DFT results

orthorhombic LiFeF₄ [Cmmm, no. 65], ε_[100] = -0.8%, uniaxial
functional: HSE06
maximum first-shell Fe–neighbour separation r_max: 1.984 Å
mean transverse normal strain: 0.168 %

FeNi2Te4 [C2/m], +3% biaxial strain in the (001) plane
functional: r2SCAN
maximum first-shell Fe–neighbour separation r_max: 2.846 Å
out-of-plane strain ε⊥ for the (001) orientation: -1.970 %